With r2SCAN, we obtain for an O atom (bonded to 4 In; 3.57 Å from the defect) at an O vacancy (charge +2; the missing O was bonded to 4 In; nearest metals In at 2.0 Å, In at 2.5 Å, In at 2.9 Å, In at 3.0 Å and Zn at 3.2 Å) in amorphous In-Zn oxide (In:Zn = 5:1) (remark: not checked against measurements; a learned potential made the glass; includes a lasting rearrangement of the glass; without the cell's charged background, about 0.2 eV higher per unit of positive charge; with the core hole its sign may differ) an initial-state O 1s binding energy relative to the average for oxygen in the defect-free film of -0.28 eV and an O 1s binding energy shift in the initial-state approximation, relative to the same atom without the defect of -0.03 eV.

With rev-vdW-DF2, we obtain for the band of the twist of NH2 bonded to N and Ru (mixed with the bend of NH bonded to N and Ru; rock of NH2 bonded to N and Ru; one mode per cell) at the reacting site after the step O-Ru(EtCp)* + N2H4 → O-Ru(NHNH2)* + EtCpH (earlier: Ru(EtCp)(dmpd) binds at O-H and loses dmpd as Hdmpd; dmpd = 2,4-dimethylpentadienyl) on (101)-oriented alpha-cristobalite SiO₂ with 4.9 Q3 Si-OH surface sites per nm² (supercell cross-section 1.6 nm²) (remark: such values missed their lab check in r2SCAN+rVV10; the product may have lower forms) a harmonic frequency ω of 1090 cm⁻¹.